With PBEsol, we obtain for tetragonal As2 In3 P1 (space group I4̄m2) a polycrystalline shear modulus in the Voigt-Reuss-Hill approximation of 28.12 GPa, an E_VRH of 72.79 GPa, an elastic constant C11 of 102.6 GPa, an elastic constant C12 of 27.66 GPa, an elastic constant C13 of 46.67 GPa and an elastic constant C33 of 83.08 GPa.
With PET-OMat-S (machine-learned potential), we obtain for tetragonal Fe1 Si2 Ti2 (space group P4/mbm) a polycrystalline shear modulus in the Voigt-Reuss-Hill approximation of 88.27 GPa, an E_VRH of 221.5 GPa, an elastic constant C11 of 230.7 GPa, an elastic constant C12 of 91.35 GPa, an elastic constant C13 of 127.0 GPa and an elastic constant C33 of 201.3 GPa.
Calculations on tetragonal Ce1 Ni1 Si1 (space group I4₁md) with MACE-MPA-0 (machine-learned potential) yield a polycrystalline shear modulus in the Voigt-Reuss-Hill approximation of 23.59 GPa, an E_VRH of 65.53 GPa, an elastic constant C11 of 131.3 GPa, an elastic constant C12 of 65.78 GPa, an elastic constant C13 of 89.45 GPa and an elastic constant C33 of 142.4 GPa.
Calculations on Al5BNP3As2 (space group Pm) with PBEsol yield a polycrystalline shear modulus in the Voigt-Reuss-Hill approximation of 49.20 GPa, an E_VRH of 125.4 GPa, an isotropic Poisson ratio (VRH) of 0.275, a longitudinal sound velocity v_l (polycrystalline) of 7.073 km/s, an isotropic aggregate V_S of 3.943 km/s and an elastic-constant Debye temperature T_D of 502.5 K.
With SevenNet-0 (machine-learned potential), we obtain for WNbSi4C6 (space group P3m1) a polycrystalline shear modulus in the Voigt-Reuss-Hill approximation of 79.10 GPa, an E_VRH of 210.6 GPa, an elastic constant C11 of 309.5 GPa, an elastic constant C12 of 133.2 GPa, an elastic constant C13 of 153.6 GPa and an elastic constant C33 of 391.7 GPa.
Calculations on orthorhombic Al1 Hf3 N1 (space group Cmcm) with PET-OMat-S (machine-learned potential) yield a polycrystalline shear modulus in the Voigt-Reuss-Hill approximation of 89.39 GPa, an E_VRH of 222.6 GPa, an isotropic Poisson ratio (VRH) of 0.245, a longitudinal sound velocity v_l (polycrystalline) of 4.819 km/s, an isotropic aggregate V_S of 2.800 km/s and an elastic-constant Debye temperature T_D of 361.2 K. Experiment gives Al1 Hf3 N1 (phase not stated) a shear modulus of 100 GPa (ceramic) and a Young's modulus of 246 GPa (ceramic).
Calculations on tetragonal Cu1 Ru1 Ti2 (space group P4/mmm) with PET-OMat-S (machine-learned potential) yield a polycrystalline shear modulus in the Voigt-Reuss-Hill approximation of 69.94 GPa, an E_VRH of 182.6 GPa, an elastic constant C11 of 265.2 GPa, an elastic constant C12 of 108.5 GPa, an elastic constant C13 of 116.1 GPa and an elastic constant C33 of 202.3 GPa.
Calculations on KAlSeTe (space group P21) with PET-OMat-S (machine-learned potential) yield a polycrystalline shear modulus in the Voigt-Reuss-Hill approximation of 10.63 GPa, an E_VRH of 27.44 GPa, a highest Gamma-point phonon wavenumber of the calculated cell of 364.7 cm^-1, an energy per atom referenced to the I212121 atomic arrangement of -14.30 meV per atom, an isotropic Poisson ratio (VRH) of 0.290 and a longitudinal sound velocity v_l (polycrystalline) of 3.260 km/s.
With PET-MAD-S 1.6 (machine-learned potential), we obtain for orthorhombic Pb2 S3 Se1 (space group Cmmm) a polycrystalline shear modulus in the Voigt-Reuss-Hill approximation of 23.06 GPa, an E_VRH of 59.98 GPa, a highest Gamma-point phonon wavenumber of the calculated cell of 461.4 cm^-1, an energy per atom referenced to the Fmm2 atomic arrangement of -3.205 meV per atom, an isotropic Poisson ratio (VRH) of 0.300 and a longitudinal sound velocity v_l (polycrystalline) of 3.510 km/s.
With PET-OMat-S (machine-learned potential), we obtain for tetragonal Ca2 Cu4 Ga3 Mg1 (space group P4̄m2) a polycrystalline shear modulus in the Voigt-Reuss-Hill approximation of 17.30 GPa, an E_VRH of 47.50 GPa, an elastic constant C11 of 81.66 GPa, an elastic constant C12 of 44.74 GPa, an elastic constant C13 of 56.40 GPa and an elastic constant C33 of 86.08 GPa.
With MACE-MPA-0 (machine-learned potential), we obtain for BaIrPtO6 (space group P312) a polycrystalline shear modulus in the Voigt-Reuss-Hill approximation of 29.21 GPa, an E_VRH of 78.92 GPa, an elastic constant C11 of 147.9 GPa, an elastic constant C12 of 84.97 GPa, an elastic constant C13 of 57.71 GPa and an elastic constant C33 of 113.7 GPa.
With MACE-MPA-0 (machine-learned potential), we obtain for Ni7Zn (space group Fm-3m) a polycrystalline shear modulus in the Voigt-Reuss-Hill approximation of 81.79 GPa, an E_VRH of 214.4 GPa, an elastic constant C11 of 249.1 GPa, an elastic constant C12 of 158.7 GPa, an elastic constant C44 of 121.6 GPa and an isotropic Poisson ratio (VRH) of 0.311.
Calculations on triclinic La4 Ni3 O10 Pt1 (space group P1̄) with PET-OMat-S (machine-learned potential) yield a polycrystalline shear modulus in the Voigt-Reuss-Hill approximation of 41.72 GPa, an E_VRH of 112.7 GPa, an isotropic Poisson ratio (VRH) of 0.350, a longitudinal sound velocity v_l (polycrystalline) of 4.938 km/s, an isotropic aggregate V_S of 2.371 km/s and an elastic-constant Debye temperature T_D of 333.2 K.
Calculations on Ti6NiS2 (space group P-62m) with PET-OMat-S (machine-learned potential) yield a polycrystalline shear modulus in the Voigt-Reuss-Hill approximation of 78.02 GPa, an E_VRH of 198.1 GPa, an elastic constant C11 of 251.2 GPa, an elastic constant C12 of 92.02 GPa, an elastic constant C13 of 94.13 GPa and an elastic constant C33 of 227.8 GPa.
Calculations on tetragonal Hg2 Mg1 Te4 Zn1 (space group I4̄) (keeping the CdHg₂ZnTe₄ lattice) with MACE-MPA-0 (machine-learned potential) yield a polycrystalline shear modulus in the Voigt-Reuss-Hill approximation of 15.20 GPa, an E_VRH of 39.80 GPa, an elastic constant C11 of 47.35 GPa, an elastic constant C12 of 28.02 GPa, an elastic constant C13 of 28.57 GPa and an elastic constant C33 of 47.04 GPa.
With PET-MAD-S 1.6 (machine-learned potential), we obtain for orthorhombic In1 Sn1 Ti1 (space group Cmcm) a polycrystalline shear modulus in the Voigt-Reuss-Hill approximation of 43.58 GPa, an E_VRH of 110.9 GPa, an isotropic Poisson ratio (VRH) of 0.273, a longitudinal sound velocity v_l (polycrystalline) of 4.309 km/s, an isotropic aggregate V_S of 2.408 km/s and an elastic-constant Debye temperature T_D of 290.6 K.
Calculations on Ca2Al2SiGeO8F2 (space group C2) with r²SCAN yield a polycrystalline shear modulus in the Voigt-Reuss-Hill approximation of 73.17 GPa, an E_VRH of 185.2 GPa, an isotropic Poisson ratio (VRH) of 0.266, a longitudinal sound velocity v_l (polycrystalline) of 7.817 km/s and an isotropic aggregate V_S of 4.415 km/s.
With PET-MAD-S 1.6+D3(BJ) (machine-learned potential), we obtain for monoclinic F3 In2 N3 Sc2 (space group C2) a polycrystalline shear modulus in the Voigt-Reuss-Hill approximation of 51.65 GPa, an E_VRH of 135.3 GPa, an isotropic Poisson ratio (VRH) of 0.310, a longitudinal sound velocity v_l (polycrystalline) of 6.028 km/s, an isotropic aggregate V_S of 3.163 km/s and an elastic-constant Debye temperature T_D of 442.7 K.
Calculations on orthorhombic P1 Sc2 Se1 (space group Pmmn) with PET-MAD-S 1.6 (machine-learned potential) yield a polycrystalline shear modulus in the Voigt-Reuss-Hill approximation of 54.82 GPa, an E_VRH of 134.5 GPa, an isotropic Poisson ratio (VRH) of 0.227, a longitudinal sound velocity v_l (polycrystalline) of 6.058 km/s, an isotropic aggregate V_S of 3.602 km/s and an elastic-constant Debye temperature T_D of 440.1 K.
Calculations on rhombohedral Mg1 Ru4 Ti3 (space group R3̄m) with SevenNet-0 (machine-learned potential) yield a polycrystalline shear modulus in the Voigt-Reuss-Hill approximation of 45.67 GPa, an E_VRH of 125.8 GPa, an elastic constant C11 of 238.7 GPa, an elastic constant C12 of 148.0 GPa, an elastic constant C13 of 141.4 GPa and an elastic constant C33 of 211.7 GPa.
Calculations on Cs2CuAsCl6 (space group Fm-3m) with PBEsol yield a polycrystalline shear modulus in the Voigt-Reuss-Hill approximation of 14.21 GPa, an E_VRH of 38.05 GPa, an isotropic Poisson ratio (VRH) of 0.339, a longitudinal sound velocity v_l (polycrystalline) of 3.783 km/s and an isotropic aggregate V_S of 1.866 km/s.
Calculations on cubic K4 Nb1 O12 Ta3 (space group Im3̄m) with MACE-MPA-0 (machine-learned potential) yield a polycrystalline shear modulus in the Voigt-Reuss-Hill approximation of 109.9 GPa, an E_VRH of 271.5 GPa, an elastic constant C11 of 366.0 GPa, an elastic constant C12 of 73.47 GPa, an elastic constant C44 of 90.62 GPa and an isotropic Poisson ratio (VRH) of 0.235.
Calculations on FeRh2Zn (space group P4/mmm) with PET-OMat-S (machine-learned potential) yield a polycrystalline shear modulus in the Voigt-Reuss-Hill approximation of 77.84 GPa, an E_VRH of 203.7 GPa, an elastic constant C11 of 257.6 GPa, an elastic constant C12 of 149.9 GPa, an elastic constant C13 of 135.4 GPa and an elastic constant C33 of 242.3 GPa.
Calculations on orthorhombic B2 Co3 In2 (space group Cmmm) with MACE-MPA-0 (machine-learned potential) yield a polycrystalline shear modulus in the Voigt-Reuss-Hill approximation of 60.36 GPa, an E_VRH of 159.5 GPa, an isotropic Poisson ratio (VRH) of 0.321, a longitudinal sound velocity v_l (polycrystalline) of 5.161 km/s, an isotropic aggregate V_S of 2.650 km/s and an elastic-constant Debye temperature T_D of 388.0 K.
With SevenNet-l3i5 (machine-learned potential), we obtain for tetragonal Hf1 Sb1 Sr1 (space group I4/mmm) a polycrystalline shear modulus in the Voigt-Reuss-Hill approximation of 22.68 GPa, an E_VRH of 58.19 GPa, an elastic constant C11 of 80.68 GPa, an elastic constant C12 of 45.79 GPa, an elastic constant C13 of 28.83 GPa and an elastic constant C33 of 51.98 GPa.
With PBEsol, we obtain for tetragonal Cu1 K5 O2 Te1 (space group P4/mmm) a polycrystalline shear modulus in the Voigt-Reuss-Hill approximation of 11.31 GPa, an E_VRH of 29.44 GPa, an elastic constant C11 of 45.63 GPa, an elastic constant C12 of 9.12 GPa and an elastic constant C13 of 15.74 GPa.
With PET-OMAD-S (machine-learned potential), we obtain for LiScInAl (space group Pmmm) (remark: doubtful: it relaxed to a cell whose proportions differ from the given one's by over 8%) a polycrystalline shear modulus in the Voigt-Reuss-Hill approximation of 27.68 GPa, an E_VRH of 71.33 GPa, an isotropic Poisson ratio (VRH) of 0.288, a longitudinal sound velocity v_l (polycrystalline) of 4.694 km/s, an isotropic aggregate V_S of 2.560 km/s and an elastic-constant Debye temperature T_D of 318.4 K.
Calculations on rhombohedral Mg4 Se2 Sn1 Te3 (space group R3m) with PET-OMAD-S (machine-learned potential) yield a polycrystalline shear modulus in the Voigt-Reuss-Hill approximation of 29.72 GPa, an E_VRH of 74.89 GPa, an elastic constant C11 of 87.66 GPa, an elastic constant C12 of 31.26 GPa, an elastic constant C13 of 35.53 GPa and an elastic constant C33 of 88.04 GPa.
With MEAM (force field), we obtain for tetragonal Co1 Fe2 Mn1 (space group I4/mmm) a polycrystalline shear modulus in the Voigt-Reuss-Hill approximation of 60.07 GPa, an E_VRH of 162.4 GPa, an elastic constant C11 of 214.6 GPa, an elastic constant C12 of 166.4 GPa, an elastic constant C13 of 159.2 GPa and an elastic constant C33 of 254.9 GPa.
Calculations on tetragonal Cr1 Ni6 P1 (space group P4/mmm) with MACE-MPA-0 (machine-learned potential) yield a polycrystalline shear modulus in the Voigt-Reuss-Hill approximation of 82.27 GPa, an E_VRH of 217.4 GPa, an elastic constant C11 of 279.8 GPa, an elastic constant C12 of 150.2 GPa, an elastic constant C13 of 169.3 GPa and an elastic constant C33 of 292.8 GPa.
With PET-OMat-S (machine-learned potential), we obtain for tetragonal As1 Ga1 S4 (space group I4̄) (keeping the InAsS₄ lattice) a polycrystalline shear modulus in the Voigt-Reuss-Hill approximation of 10.20 GPa, an E_VRH of 23.64 GPa, an elastic constant C11 of 24.96 GPa, an elastic constant C12 of -3.67 GPa, an elastic constant C13 of 10.57 GPa and an elastic constant C33 of 26.82 GPa.
With PET-OMAD-S (machine-learned potential), we obtain for rhombohedral Ca4 Ni1 Se6 (space group R3̄c) a polycrystalline shear modulus in the Voigt-Reuss-Hill approximation of 18.79 GPa, an E_VRH of 48.44 GPa, an elastic constant C11 of 65.73 GPa, an elastic constant C12 of 32.42 GPa, an elastic constant C13 of 18.39 GPa and an elastic constant C33 of 74.36 GPa.